crystal; space group; case; functional; remark; result
a free-standing (101) film of 6 cation layers cut from rutile (P42/mnm) GeO2; -; 2×1 cell, with 2 × (O replaced by NH) on each face per 46 Å² cell; one-shot HSE06 on r2SCAN+rVV10 orbitals and geometries; "not checked against measurements; sensitive to the arrangement of H; the k-mesh can miss a band edge"; electron affinity from the bulk CBM, averaged over both surfaces 4.54 eV
reaction Rh(MeCp)(chd)* → Rh(chd)* + (MeCp)* on Rh(111) precovered with 10.2 H per nm²; -; 1.57 nm² cell, chd: 1,3-cyclohexadiene; optB88-vdW//rev-vdW-DF2; "the same calculation in rev-vdW-DF2 missed its lab check on clean surfaces' barriers; the path may rise further; any barrier to entering the layer is left out; only an estimate, as no saddle converged"; apparent activation barrier, referenced to the gas-phase reactant -0.74 eV
cubic B1 N1; No. 216; Mn-on-B substitution, charge +1, spin 1/2, about D2d symmetry, nucleus: Mn with 4 N at 1.75 Å, part of the defect and with the most spin; DD-PBE0 on HSE06 geometries; "transition-metal guests' couplings missed their lab check; the orbital term is left out, and may be large"; "isotropic hyperfine constant a of ⁵⁵Mn -56.8 MHz; dipolar part T of the ⁵⁵Mn hyperfine interaction (A∥ = a_iso + 2T) 147 MHz"
amorphous mixed oxide of indium, gallium and zinc in the atomic proportions 1:1:2; -; "Ga atom (bonded to 4 O; 2.84 Å from the defect) at interstitial H (charge -1; as a hydroxyl; nearest metals Zn at 2.5 Å, Zn at 2.5 Å, Zn at 2.7 Å, Ga at 2.8 Å and In at 3.1 Å)"; r2SCAN; "not checked against measurements; a learned potential made the glass; it may ionize in a larger cell; metals trap two of the electrons, and in HSE06 such forms are almost never as stable as charge +1; includes a lasting rearrangement of the glass; without the cell's charged background, about 0.2 eV higher per unit of positive charge; with the core hole its sign may differ"; "initial-state ΔBE(Ga 1s) vs. the Ga mean in the defect-free film 0.29 eV; Ga 1s BE shift (initial state only, same atom, defective minus pristine) -0.12 eV"
amorphous mixed oxide of indium, gallium and zinc in the atomic proportions 3:1:1; -; "O atom (bonded to 2 In, 1 Ga and 1 Zn; 2.94 Å from the defect) at an O vacancy holding one H (charge -1; as H on metal; the missing O was bonded to 2 In and 2 Zn; nearest metals Zn at 1.7 Å, Zn at 1.9 Å, In at 2.4 Å, Zn at 2.5 Å and Ga at 3.2 Å)"; r2SCAN; "such values missed their lab check; a learned potential made the glass; it may ionize in a larger cell; metals trap two of the electrons, and in HSE06 such forms are almost never as stable as charge +1; includes a lasting rearrangement of the glass"; "¹⁷O C_Q 1.55 MHz; quadrupolar asymmetry parameter ηQ 0.66"
the gas-phase silylation SiBr4 + SiHCl3 → SiBr3SiCl3 + HBr; -; -; r2SCAN-D4//ωB97X-D3(BJ); not checked against measurements; ΔH‡(298 K) relative to separated reactants on the singlet surface 254.6 kJ mol⁻¹
V_O defect in the interface region of Al2O3 on Al0.25Ga0.75N(0001); -; 4.8 Å into the amorphous Al2O3 from interface 1, the Ga face, (0001), of Al0.25Ga0.75N against Al2O3, total charge 0, reaction: the O vacancy + H2 → 2 H on its cations; HISS; "one path at one site in one model; an end point may not be fully relaxed; more than one step, with one saddle converged; the products have a lower arrangement; not checked against measurements"; backward barrier 1.99 eV
Nb substituting for one Si atom in the top layer of the Ni/Si-terminated NiSi(010) surface; -; axes b < a < c; rev-vdW-DF2; -; "Δz of Nb from the topmost clean-surface atoms (positive outward) 0.20 Å; off-site displacement of Nb 0.48 Å; shortest Nb–Ni distance 2.42 Å; shortest Nb–Si distance 2.78 Å; net Bader charge of Nb 0.98 e; Δr_max (host atoms) 0.24 Å"
a-Ga-Zn-O (cation ratio Ga:Zn = 5:1); -; "O atom (bonded to 3 Ga; 3.29 Å from the defect) at an O vacancy holding one H (charge +1; as H on metal; the missing O was bonded to 3 Ga; nearest metals Ga at 1.6 Å, Ga at 1.9 Å, Ga at 2.3 Å, Ga at 3.2 Å and Ga at 3.6 Å)"; r2SCAN; "not checked against measurements; a learned potential made the glass; includes a lasting rearrangement of the glass; without the cell's charged background, about 0.2 eV higher per unit of positive charge; with the core hole its sign may differ"; "initial-state ΔBE(O 1s) vs. the O mean in the defect-free film -0.28 eV; O 1s BE shift (initial state only, same atom, defective minus pristine) -0.23 eV"
amorphous InGaZnO4 surface model (OH coverage = 6.9 nm⁻²); -; "band of the Ti-O stretch of OH bonded to Ga and Ti (mixed with the Ga-O stretch of O bonded to Ga and Ti; one mode per cell) at the reacting site after the step O-H* + TiCl4 → O-TiCl3* + HCl, 1.2 nm² cell"; PBEsol; "not checked against measurements; one small patch, and a learned potential made the glass; the product may have lower forms"; out-of-plane IR intensity per cell 37 km/mol
RuF5(ads) → RuF4(ads) + F(ads) on Ru(0001) at an O precoverage of 9.8 nm⁻²; -; 1.02 nm² cell; harmonic transition-state theory on r2SCAN+rVV10//rev-vdW-DF2; "the same calculation in rev-vdW-DF2 missed its lab check on clean surfaces' barriers; may be too fast, as any rise to the separated fragments isn't counted"; "log10 of the forward rate constant in s⁻¹ at 200 °C 2.6; log10 of the forward rate constant in s⁻¹ at 300 °C 4.3; log10 of the forward rate constant in s⁻¹ at 400 °C 5.5; log10(reaction probability per collision from the gas) at 300 °C, site blocking by the layer ignored 0.0"
α-cristobalite SiO2(101) slab bearing 4.9 single silanols (≡Si-OH) per square nanometer of surface; -; band of the O-H stretch of hydrogen-bonded OH bonded to Hf and Si (one mode per cell) at the reacting site after the step O-H* + HfI4 → O-HfI3* + HI, 1.6 nm² cell; r2SCAN+rVV10; "such values missed their lab check in r2SCAN+rVV10; the product may have lower forms; rough for a hydrogen-bonded group"; Morse-estimated fundamental ν01 3273 cm⁻¹